Calculated properties

formula	space group	system	functional	remark	result
Si–O bond cleavage in Si(OH)3-OGe(OH)3, a cluster model of oxidized SiGe, via acidic hydrolysis with H3O⁺ in aqueous solution	-	with 3 extra explicit water molecules and 1 M etchant, via an associative route	r2SCAN-D4/SMD//B3LYP-D4	this method missed its lab check; probably too high, as the hydronium must stay beside the bond	Gibbs free energy of activation ΔG‡ at 25 °C for the greatest climb from the reactants or any previously reached minimum 79.5 kJ/mol; log10(k_Eyring/s⁻¹) per bond at 25 °C with 1 mol/L etchant -1.1
gaseous Be(NEtMe)2	-	-	PBE0-D3(BJ)	-	molecular dipole moment 0.24 D; energy of the highest-lying occupied molecular orbital -6.00 eV; calculated energy difference between the LUMO and the HOMO 5.79 eV; ZPE 584.9 kJ/mol; absolute entropy at 298 K (standard state) 451 J/(mol K); ω of the strongest IR band (harmonic) 2970 1/cm
O vacancy with added N near the interface of SiO2 on Si0.5Ge0.5(001) strained to Si	-	within Si0.5Ge0.5, 0.3 Å from interface no. 1	DFT-HSE06	one site in one model; one charge is only metastable; this method missed its lab check	thermodynamic charge transition level ε(0/-1) referenced to the Si0.5Ge0.5 valence band maximum -0.18 eV
Pt_5 cluster on the clean W-terminated WC(0001) surface	-	adsorbed without reacting with the surface	DFT-PBEsol	the same calculation in r2SCAN+rVV10 missed its lab check; a larger cell may hold a lower, longer shape	energy of the heaped or upright form less the flat-lying form 1.64 eV
rhombohedral ZnInGaO4	R3m, #160	Na_Zn defect, ordered host, 1×10²⁰ defects per cm³ in charge state -1, excluding free-carrier scattering	PBEsol (partly with r2SCAN force constants) + T-matrix and Boltzmann transport	the same calculation in r2SCAN missed its lab check on dopants that give free carriers; the defect's scattering is probably a little low; the change in the bonds probably reaches beyond the atoms calculated; the real, disordered material conducts heat much less well	mode-averaged phonon-defect scattering rate at ν = 0.5 THz 0.017 ns⁻¹; mode-averaged phonon-defect scattering rate at ν = 1 THz 0.23 ns⁻¹; mode-averaged phonon-defect scattering rate at ν = 1.5 THz 1.3 ns⁻¹; mode-averaged phonon-defect scattering rate at ν = 2 THz 2.8 ns⁻¹; mode-averaged phonon-defect scattering rate at ν = 3 THz 16 ns⁻¹; mode-averaged phonon-defect scattering rate at ν = 4 THz 20 ns⁻¹
quartz (SiO2)	P3_221, #154	(B_Si–N_O) defect complex, charge +1, spin 1/2, about C1 symmetry, nucleus: O with 1 N at 1.33 Å and 1 Si at 1.75 Å, 1.33 Å from the atom with the most spin	DFT-HSE06	-	smallest-magnitude principal value of the ¹⁷O hyperfine tensor 10.2 MHz; oxygen-17 hyperfine interaction tensor eigenvalue with the middle absolute value 13.2 MHz; ¹⁷O HFC principal value Aii (greatest in magnitude) -135 MHz; core correction A1c to the ¹⁷O Fermi-contact hyperfine coupling 38.9 MHz
amorphous In-Ga oxide (In:Ga = 1:5)	-	Ga atom (bonded to 5 O at 1.88 to 2.18 Å), defect-free, quenched sample 2	HSE06 on r2SCAN geometries	such values missed their lab check; a learned potential made the glass	⁷¹Ga QCC (C_Q) -8.4 MHz
CH2CHCCH* → CHCHCCH* + H* on Co/Si-terminated CoSi2(110)	-	-	harmonic transition-state theory on RPBE//rev-vdW-DF2	-	log10 k_fwd (s⁻¹) at 200 °C 6.5; log10 k_fwd (s⁻¹) at 300 °C 7.6; log10 k_fwd (s⁻¹) at 400 °C 8.4; base-10 logarithm of the per-site reverse rate constant in s⁻¹ at 300 °C and unit coverages 7.2; log₁₀ of the surface reaction probability per collision from the gas phase at 300 °C 0.0
sapphire (Al2O3)	-	(C_O–C_O) defect complex, charge -2, atom: Al with 3 O at 1.83 to 1.92 Å and 2 C at 1.86 to 1.93 Å, 1.9 Å from the defect	DFT-r2SCAN	-	QTAIM atomic charge of Al in the ground state 2.43 e; Al Bader charge variation ΔQ with respect to the perfect lattice -0.08 e
first transition state in the aqueous cleavage of the Si-O bond of SiF3-OSi(OH)3 (a cluster model of SiO2) by NH2OH (by its O)	-	3 further explicit waters, etchant at 1 mol/L, associative path; at this point: Si-O forms and H transfer	B3LYP-D4/C-PCM	-	length of the Si–O bond to the leaving group 1.595 Å; unsigned wavenumber of the imaginary mode 156 1/cm; bond-forming Si–O distance 2.211 Å; ∠(incoming group···central atom–leaving group) 88 degrees
an isolated pair of neutral Co and Ba atoms	-	lowest electronic state found, relative to the separate atoms	scalar-relativistic Hartree-Fock	not checked against measurements	two-body interaction energy at 0.7 Å separation 698.6 eV; two-body interaction energy at 0.8 Å separation 419.6 eV; two-body interaction energy at 0.9 Å separation 252.6 eV; two-body interaction energy at 1 Å separation 154.3 eV; two-body interaction energy at 1.1 Å separation 96.55 eV; two-body interaction energy at 1.2 Å separation 62.08 eV
gas-phase abstraction from BBr3 by CH3 to form BBr2 and CH3Br	-	-	ωB97M-V//ωB97X-D3(BJ)	-	Eckart tunneling coefficient of the highest-lying transition state at 100 °C 1; Eckart tunneling coefficient of the highest-lying transition state at 200 °C 1; Eckart tunneling coefficient of the highest-lying transition state at 300 °C 1; Eckart tunneling coefficient of the highest-lying transition state at 400 °C 1